Simulation summary

hexagonal InNi2CoSb [P-6m2], +1.5% strain applied along the [1-100] axis / MACE-MPA-0 (machine-learned potential) / ΔE vs. the undeformed cell 1.274 meV atom⁻¹ / stress along the uniaxial loading direction (positive for tension) 1.703 GPa
rhombohedral Zn5Cd3Se4Te4 [R3m], -1.5% strain applied along the [0001] axis / r²SCAN / cell volume per atom 27.7 Å3/atom
orthorhombic Ni2Li [Pnma], in the unit cell of MgNi2 / MACE-MPA-0 (machine-learned potential) / Voigt–Reuss–Hill shear modulus 30.61 GPa / isotropic Young's modulus in the Voigt–Reuss–Hill (VRH) scheme 75.50 GPa / ν (Hill average) 0.233 / aggregate compressional wave velocity VP 4.053 km s⁻¹ / vt (polycrystal) 2.391 km s⁻¹ / Debye characteristic temperature from elastic data 336.7 K
V2GaB [P63/mmc] / HSE06 / cell volume per atom 12.2 Å3/atom